Computed values

According to QSGW, Al₄As₃Bi [P4̄3m, cubic] has a calculated minimum direct energy gap of 1.153 eV. At the BEEF-vdW level, Mg₃Ir₂Fe [P4/mmm, tetragonal] (remark: not the ground state; without LO-TO splitting) shows a highest-frequency Γ mode without LO–TO splitting of 345 cm-1. At the DFT-r2SCAN level, In₃B₂AsSb₄ [R3m, rhombohedral] shows an E_form of 0.20 eV per atom. At the mBEEF level, CuK₄CsO₂Se [P4/mmm, tetragonal] (remark: doubtful) shows a harmonic mean of the directional hole effective masses of 3.974 m0. According to GAM, CrSi2 [Fddd] (+3% biaxial strain in the (001) plane, other dimensions held) (remark: doubtful: the gap is so narrow that the bands may be crossed or inverted) has a calculated band gap of 0.14 eV. As measured, unstrained CrSi2 (P6222) has a band gap of 0.3 eV (approximate value). At the DFT-HSE06 level, BiCd₂Ca₂K₄Sb₃ [Fmm2, orthorhombic] shows a calculated band gap of 1.10 eV. According to DFT-PBEsol, GaNaSi [P6₃/mmc, hexagonal] has a modulus of rigidity (Hill average) of 26.77 GPa, a Young's modulus E in the Hill approximation of 65.32 GPa, an elastic stiffness coefficient c11 of 148.4 GPa, an elastic stiffness coefficient c12 of 40.58 GPa and an elastic stiffness coefficient c13 of 6.92 GPa. According to DFT-HSE06, YZrSb [P4/nmm] has an average volume per atom of 25.3 Å^3/atom. According to DFT-HSE06, Ga₈Sb₇P [F4̄3m, cubic] has a calculated band gap of 0.33 eV. At the vdW-DF level, B1 YN ((001) in-plane biaxial strain of +0.5%) shows a calculated band gap of 0.33 eV. Experimentally, unstrained YN (Fm-3m) has a band gap of 1.5 eV. According to AM05, InGeSb₂ [R3̄m, rhombohedral] (constrained to the InSnSb₂ lattice) has a frequency of the lowest Γ-point optical mode (negative values denote imaginary frequencies) of 60.90 cm-1. At the optB88-vdW level, TaV₂WC₄ [R3m, rhombohedral] (remark: doubtful: it includes the strain energy of another functional's geometry) shows an E_form of -0.42 eV per atom. According to PET-MAD-S 1.6 (machine-learned potential), SnAuSb₂ [Cmmm, orthorhombic] (remark: without LO-TO splitting) has a highest-frequency Γ mode without LO–TO splitting of 133 cm-1. At the r2SCANh level, Zn₂SnCdTe₄ [I4̄, tetragonal] (+1.5% axial strain along [001] at fixed cross-section) shows a calculated minimum direct energy gap of 1.931 eV, a strain energy of 1.064 meV atom⁻¹ and a uniaxial stress σ (positive in tension) of 0.665 GPa. According to HSE06+D3, CClN [Pmmn, orthorhombic] (pressurized to 6 GPa) has a frequency of the lowest Γ-point optical mode (negative values denote imaginary frequencies) of 101.4 cm-1. According to SevenNet-0 (machine-learned potential), AlGa₃Ca [I4mm, tetragonal] has a modulus of rigidity (Hill average) of 8.63 GPa, a Young's modulus E in the Hill approximation of 24.48 GPa, an elastic stiffness coefficient c11 of 55.46 GPa, an elastic stiffness coefficient c12 of 42.44 GPa, an elastic stiffness coefficient c13 of 44.96 GPa and an elastic stiffness coefficient c33 of 77.16 GPa.